AlZn₂AgSe₄ in I4̄2m, (100) slab, 14.4 Å thick film by TM → CBM depth below vacuum 4.69 eV
CdF₂ in P4₂/mnm, (110) slab, 10.8 Å thick film by r2SCAN meta-GGA → CBM depth below vacuum 5.10 eV; vs experiment: CdF2 (fluorite, Fm-3m): electron affinity = 4 eV (single crystal, photoemission yield)
ordered FrBr₀.₈I₀.₂ in Immm, (100) slab, 10.5 Å thick film by DFT (PBEsol) → CBM depth below vacuum 1.81 eV
LiAuH2 in R-3m, (11-20) surface, 4.7 Å film by optB86b-vdW → CBM depth below vacuum 3.51 eV
InSc₂N₃ in Pmmn, (010) slab, 4.5 Å thick film by HSEsol → CBM depth below vacuum 2.01 eV
GaIn₃Se₃S, S_{In} (q = 0) (next to 1 Ga and 3 Se) in a sheet, 32-atom host supercell by DFT (PBEsol) (remark: doubtful) → CBM depth below vacuum 5.66 eV
Fr2TlAlF6 in Fm-3m, (110) surface, 9.6 Å film by HISS → CBM depth below vacuum 1.94 eV
Ca₅SrS₆ in C2/m, (010) slab, 18.1 Å thick film by DFT (PBEsol) → CBM depth below vacuum 2.73 eV
ordered CdS₀.₈Se₀.₂ in I4̄, (100) slab, 9.3 Å thick film by r²SCAN+rVV10 → CBM depth below vacuum 4.65 eV
ordered ScP₀.₅As₀.₅ in P6₃/mmc, (112̄0) slab, 3.8 Å thick film by r2SCAN meta-GGA → CBM depth below vacuum 4.54 eV
InNaSe₂ in R3̄m, (112̄0) slab, 4.0 Å thick film by r2SCAN meta-GGA → CBM depth below vacuum 3.14 eV
Fe₂P₂O₇ in P2₁/c, (010) slab, 9.8 Å thick film by DFT (PBEsol) → CBM depth below vacuum 4.25 eV
Hf₃S₅Te in P31m, 2D sheet, 4-layer slab by rVV10 (remark: doubtful) → CBM depth below vacuum 5.08 eV
Al₅NP₃As in Imm2, (010) slab, 7.5 Å thick film by HSE12 → CBM depth below vacuum 3.82 eV
RbBS2 in R-3c, (10-11) surface, 11.2 Å film by DFT (PBEsol) → CBM depth below vacuum 2.66 eV
alpha-UO₃ in P3̄m1, (101̄0) slab, 13.0 Å thick film by DFT (PBEsol) → CBM depth below vacuum 5.62 eV
Ga₄InNAs₄ in R3m, (112̄0) slab, 7.8 Å thick film by HSE06 hybrid DFT → CBM depth below vacuum 3.98 eV
Ti₂CaSrO₆ in I4̄2m, (100) slab, 10.8 Å thick film by HSE06 hybrid DFT → CBM depth below vacuum 3.20 eV
AlAgTe₂ in Pmn2₁, (110) slab, 7.9 Å thick film by v2-sregTM → CBM depth below vacuum 3.97 eV
BiSrLi in Pnma, (100) slab, 16.2 Å thick film by HSEsol → CBM depth below vacuum 3.10 eV
Hg₂CdS₂Se in Cmc2₁, (010) slab, 10.9 Å thick film by r2SCAN meta-GGA → CBM depth below vacuum 4.82 eV
Ga₅N₂P₂Sb in R3m, (112̄0) slab, 5.5 Å thick film by BEEF-vdW → CBM depth below vacuum 4.70 eV
CsAuF6 in R-3, (11-20) surface, 8.0 Å film by r2SCAN meta-GGA → CBM depth below vacuum 6.24 eV
ZrNaRb₂OF₅ in I4mm, (100) slab, 12.3 Å thick film by r2SCAN meta-GGA → CBM depth below vacuum 1.33 eV